Calculated properties

Task: estimate the PET-OMAD-S (machine-learned potential) result for Ti2GeSi3 in P2/c (+2% biaxial strain in the (001) plane).
Answer: volume per atom 15 Å³ per atom

Q: What does DFT-PBEsol give for CdZnTe2 in P3m1 (-1.5% biaxial strain in the (0001) plane)?
A: The E$_{strain}$ is 3.964 meV atom⁻¹ and the ⟨σ$_{∥}$⟩ (tension positive) is -1.320 GPa.

Task: estimate the PBE+U result for Bi$_{2}$FeAlO$_{6}$ in P4/mmm, tetragonal (under 6 GPa pressure) (remark: doubtful).
Answer: largest local spin magnetic moment μ$_{spin}$ 4.136 μB

Task: estimate the SCAN result for spinel CdAl$_{2}$S$_{4}$ (remark: doubtful).
Answer: hole effective mass m$_{h}$* harmonically averaged over directions 0.458 m0

Q: What does DFT-PBEsol give for PtCo$_{3}$SiS$_{2}$ in R$\bar{3}$m, rhombohedral?
A: The formation energy per atom is -0.1 eV per atom.

Q: What does DFT-r2SCAN give for AlNbO4 in P-4m2?
A: The theoretical band-gap energy is 2.5 eV.

Q: What does PET-OMat-S (machine-learned potential) give for TlLiNiF$_{4}$ in I4mm, tetragonal (remark: without LO-TO splitting)?
A: The maximum zone-center phonon frequency (no LO-TO splitting) is 467 cm^-1.

Q: What does DFT-PBEsol give for Ca$_{3}$GeAs in Pm$\bar{3}$m, cubic?
A: The theoretical band-gap energy is 0.0 eV.

Task: estimate the DFT-r2SCAN result for Cr$_{3}$MnSe$_{4}$ in P2/m, monoclinic (+2.4% axial strain in the [100] direction).
Answer: total magnetic moment per atom 0.1 Bohr magnetons per atom

Q: What does PBE0 give for ordered WSe$_{0.5}$Te$_{1.5}$ in P3m1, trigonal (under 2 GPa pressure)?
A: The theoretical lowest direct band-gap energy E$_{dir}$ is 2.158 eV.

Q: What does PBEsol+D3 give for Zn5S3Te2 in R3m?
A: The theoretical band-gap energy is 0.3 eV.

Task: estimate the DFT-PBE result for PdAu$_{2}$In$_{3}$ in R3m, rhombohedral (+0.5% biaxial strain parallel to (0001)).
Answer: D(E) averaged from about 0.2 eV below to about 0.2 eV above E$_{F}$ 0.410 states/eV per atom and ⟨σ$_{∥}$⟩ (tension positive) 0.449 GPa

Q: What does DFT-r2SCAN give for Sr2FeBiO6 in P4/mmm (on the lattice of Sr2FeNbO6)?
A: The D(E) averaged from about 0.2 eV below to about 0.2 eV above E$_{F}$ is 0.095 states/eV per atom, the spin polarization near E$_{F}$ is 19.71 % and the largest local spin magnetic moment μ$_{spin}$ is 3.896 μB.

Task: estimate the PW91 result for Y2Sc2InN5 in R3m.
Answer: theoretical band-gap energy 0.6 eV

Q: What does DFT-r2SCAN give for Cr$_{6}$Cu$_{2}$CN in Fm$\bar{3}$m, cubic (+2.4% biaxial strain parallel to (111))?
A: The volume per atom is 11 Å³ per atom.

Task: estimate the GFN1-xTB (tight binding) result for ordered CoGe$_{0.25}$Si$_{0.75}$ in R3, rhombohedral (+0.5% biaxial strain parallel to (0001)).
Answer: E$_{strain}$ 0.493 meV atom⁻¹ and ⟨σ$_{∥}$⟩ (tension positive) 1.303 GPa